## NbNiP (space group Pnma), dilute Ga solute
DFT (r2SCAN) results
remark: it replaces P
enthalpy of dissolution per solute atom at saturation: 0.38 eV
volume change ΔV: 3.8 Å³ per solute atom

## HfCoSi (space group Pnma), dilute Ga solute
DFT (r2SCAN) results
remark: it replaces Si
enthalpy of dissolution per solute atom at saturation: 0.21 eV
volume change ΔV: 2.7 Å³ per solute atom